Calculated properties

1. Li₂Si (R3̄m), Ag on the Li site (13-fold site), dopant: Ag, 6.25%: r2SCAN lattice constant a 4.349 Å, lattice constant c 18.48 Å, mean distance from the doped site to its 13 nearest neighbours 2.975 Å, change in volume per atom 0.881 %
2. PtVS₄ (P3̄m1), Fe on the Pt site, on 1 of 4 sublattice sites: r2SCAN+rVV10 lattice constant a 3.401 Å, lattice constant c 10.85 Å, mean distance from the doped site to its 6 nearest neighbours 2.281 Å, change in volume per atom -1.884 %
3. Sn2Si3Ge5 (Cm): r2SCAN lattice constant a 7.074 Å, lattice constant b 20.35 Å, lattice constant c 4.072 Å
4. ordered In₀.₅Ga₀.₂₅Al₀.₂₅Sb (Pmm2), Zn on the Ga site, on 1 of 4 sublattice sites: PBEsol lattice constant a 4.444 Å, lattice constant b 8.927 Å, lattice constant c 6.351 Å, mean distance from the doped site to its 4 nearest neighbours 2.630 Å, change in volume per atom -0.427 %